Formula  Symmetry  System  Theory  Remark  Result
Dy2O3  Ia-3  interstitial F  r²SCAN with HSE06 band edges + a polaron self-interaction correction  a lower state may be missing; such peaks were too low in GaN  luminescence band maximum for radiative capture of an electron by the defect with charge 0 3.34 eV
TiN  No. 225  isolated [100] nanowire with a diameter of 0.59 nm, made, 12 atoms per repeat, as Ti6N6  PBEsol on rescaled r²SCAN geometries  this method missed its lab check on elements' work functions  workfunction ϕ 2.74 eV
reaction cyclo[C(CH3)CH2CH2CHCH]* → MeCpH* + H* on Ru(0001)  -  MeCpH: 1-methylcyclopentadiene  RPBE//rev-vdW-DF2  -  Ea from the adsorbed reactant 0.40 eV
reduced-density amorphous InGaZnO4 (ρ = 4.75 g cm⁻³)  -  Zn atom (bonded to 4 O; 3.54 Å from the defect) at an O vacancy (charge 0; the missing O was bonded to 1 In, 1 Ga and 1 Zn; nearest metals In at 1.5 Å, Zn at 1.7 Å, Ga at 2.7 Å, Zn at 2.9 Å and Zn at 3.5 Å)  LAK on r²SCAN geometries  such values missed their lab check; a learned potential made the glass; includes a lasting rearrangement of the glass  ⁶⁷Zn quadrupole coupling C_Q (eQV_zz/h) -26.2 MHz
GeH4(ads) on dehydrated amorphous SiO2, 1.4 free OH per 100 Å², strained Si exposed  -  coverage 0.69 per nm², intact  r²SCAN+rVV10  this method missed its lab check; one small patch, and a learned potential made the glass; the surface is metastable, as it has a lower form  adsorbate binding energy Eb (more negative = stronger binding) -0.31 eV
freestanding Hf0.5Zr0.5O2 membrane with (011) faces and 6 cation layers, derived from the monoclinic P21/c polymorph  -  Hf and Zr in alternate planes, bare  one-shot HSE06 on r²SCAN+rVV10 orbitals and geometries  not checked against measurements  γ_surf (mean of both faces) 1.5 J m⁻²; energy with respect to the bulk monoclinic (P21/c) phase 603.1 meV per cation
the gas-phase dissociative electron attachment e⁻ + TaHF3 → TaF3 + H⁻  -  -  B2GP-PLYP-D3(BJ)//ωB97X-D3(BJ)  not checked against measurements  thermodynamic energy threshold E_thr at 0 K 2.01 eV
isolated system of one neutral potassium atom and one neutral tantalum atom  -  lowest electronic state found, classical scattering by the repulsive part of the potential, by centre-of-mass energy  scalar-relativistic CCSD(T)  not checked against measurements; less sure, as one determinant describes the pair poorly  MTCS at 100 eV 4.35 Å²; MTCS at 300 eV 2.64 Å²; MTCS at 1000 eV 1.42 Å²
B-doped wurtzite AlN with B on 4.17% of cation sites  -  (0001) film at +1% biaxial strain, one quasi-random Al46B2N48 cell  r²SCAN+rVV10  not checked against measurements  longitudinal bulk acoustic wave velocity along the c axis, open circuit 11.05 km s⁻¹
*AlCl2F → *AlClF + *Cl on Al3Ta(110) (Al-terminated)  -  -  harmonic transition-state theory on optB88-vdW//rev-vdW-DF2  the same calculation in rev-vdW-DF2 missed its lab check on barriers  base-10 logarithm of the forward reaction rate constant in s⁻¹ at 200 °C 6.3; base-10 logarithm of the forward reaction rate constant in s⁻¹ at 300 °C 7.5; base-10 logarithm of the forward reaction rate constant in s⁻¹ at 400 °C 8.3; 300 °C reverse rate constant per site at unit coverages, log10(k/s⁻¹) 12.1; log10 of the reaction probability per incident gas molecule at 300 °C 0.0
bare Al(111)  -  O atom (bonded to 3 Al of the surface; one of 2 alike) of reacted O2 (split into 2 × O (on Al)), coverage 0.91 per nm²  r²SCAN ΔSCF on r²SCAN+rVV10 geometries  not checked against measurements; other products may be lower  O 1s binding energy shift relative to O bonded to 2 H in gas-phase H2O, with the work function of the adsorbate-free surface added -4.83 eV; initial-state O 1s binding energy shift (vs. O bound to 2 H in gaseous H2O, work function of the adsorbate-free surface added) 0.28 eV; relaxation contribution to the O 1s chemical shift relative to O bonded to 2 H in the free H2O molecule, after addition of the adsorbate-free substrate's work function -5.11 eV
chlorine-on-oxygen substitutional defect in amorphous indium-gallium-zinc oxide (In:Ga:Zn molar ratio of 2:1:2)  -  at an O site originally bonded to Ga at 1.80 Å, Zn at 1.96 Å, In at 2.10 Å  HSE06 (relaxed in HSE06)  a learned potential made the glass; not checked against measurements; one site in one model  trap depth Ec − Et (+1/-1) -1.91 eV
bare Cu(111)  -  reaction imidazole → C3H3N2* + H* (by C-H scission), 0.88 nm² cell, gas at 10 Pa  transition-state theory on rev-vdW-DF2//r²SCAN+rVV10  this method missed its lab check on sticking probabilities; assumes that the H is carried off  log₁₀ of the net reaction rate per surface site (s⁻¹) at 150 °C, side reactions ignored -3.1; log₁₀ of the net reaction rate per surface site (s⁻¹) at 250 °C, side reactions ignored -2.5; log₁₀ of the net reaction rate per surface site (s⁻¹) at 350 °C, side reactions ignored -2.1; log₁₀ of the net reaction rate per surface site (s⁻¹) at 450 °C, side reactions ignored -1.7
Ta  Im-3m  Mn migration by the vacancy mechanism, path: the lowest for long-range travel, on Ta's site, paired with a vacancy of Ta  RPBE  the same calculation in PBEsol missed its lab check  volume of migration, defined as +∂Em/∂p 4.7 Å³; dE_m/dε for in-plane biaxial strain, (110) plane (ε > 0 in tension, min. over orientations) -56 meV/%; biaxial strain sensitivity of the activation energy for migration, (110) plane, tension positive, signed maximum over orientations -52 meV/%; strain sensitivity of the diffusion (migration) barrier, ∂Em/∂ε, uniaxial stress along [100], tension positive -13 meV/%
F-43m phase of InP with Cd-for-In substitution at 6.25% of the In positions (doping level 1.2×10²¹ cm⁻³)  -  periodic array of neutral dopants, at the undoped r2SCAN+rVV10 lattice, no spin-orbit coupling  HSE06 on r²SCAN geometries  not checked against measurements  number of mobile holes per impurity atom 1; theoretical undoped host band gap 1.389 eV
NH3 on Si/Ti-terminated Ti5Si3(0001)  -  -  optB88-vdW//rev-vdW-DF2  the same calculation in rev-vdW-DF2 missed its lab check on binding energies; the program warned about an electronic state  harmonic Gibbs free energy of adsorption at 10 Pa and 200 °C -0.11 eV; harmonic Gibbs free energy of adsorption at 10 Pa and 300 °C 0.11 eV; harmonic Gibbs free energy of adsorption at 10 Pa and 400 °C 0.33 eV
Si(100)(2×1)-F, one F atop each dimer atom  -  etch step (*Si)SiF3 + HF(g) → *SiH + SiF4(g) (HF breaking the last Si-Si back bond; once the site has reacted with 2 F2; Ge in place of one of the site's Si neighbours), 1.18 nm² cell  transition-state theory on RPBE//r²SCAN+rVV10  r2SCAN+rVV10 missed its lab check on barriers  log10 r (r in s⁻¹ per free site) from the gas phase at 1 Torr, 25 °C -23.2; log10 r (r in s⁻¹ per free site) from the gas phase at 1 Torr, 250 °C -12.3; log10 r (r in s⁻¹ per free site) from the gas phase at 1 Torr, 600 °C -6.5
h-BN  No. 194  Pt incorporated on the B sublattice  r²SCAN+rVV10 with HSE06 band edges  -  q_max (stable charge states) 1 e; minimum stable charge q_min -3 e
gaseous Sn(NEtMe)3  -  name: tris(ethylmethylamido)tin  ωB97M-V//ωB97X-D3(BJ)  the ion is at best metastable  energy of the relaxed cation relative to the cation at the neutral geometry -0.69 eV
product complex of the vapor-phase ligand redistribution Ga(CH3)3 + AlCl3 → Ga(CH3)2Cl + Al(CH3)Cl2  -  singlet  PW6B95-D3(BJ)//ωB97X-D3(BJ)  not checked against measurements  298 K enthalpy referenced to the isolated reactants -141.1 kJ/mol
Mg-doped wurtzite ZnO with Mg on 33.3% of cation sites  -  (0001) film at +1% biaxial strain, one quasi-random Zn32Mg16O48 cell, uniform polarization reversal through the layered hexagonal structure  r²SCAN+rVV10  -  Psp (half the switching charge along c) 77.8 μC cm⁻²; mean anion displacement between the two polarization states, relative to the cations 1.133 Å; mean effective charge of an anion over its switching displacement -2.03 e
the reaction CH3NC* → CH3N* + C* on Si-terminated C49-TiSi2(021) (axes a < c < b)  -  -  optB88-vdW//rev-vdW-DF2  not checked against measurements  reaction energy with each species adsorbed separately -1.23 eV
aqueous [GaCl5]²⁻  -  trigonal bipyramidal, singlet  B3LYP-D4/C-PCM with no outer waters  -  highest ν_harm 311 1/cm
interstitial H near the interface of Al2O3 on 4H-SiC(0001)  -  5.2 Å into the 4H-SiC from interface 1, the Si face, (0001), of 4H-SiC against Al2O3, bonded to 1 C + 1 Si at charge +1, bonded to 4 Si at charge -1  HSE06  one site in one model; this method missed its lab check  effective correlation energy U for defect charge q = 0 -1.36 eV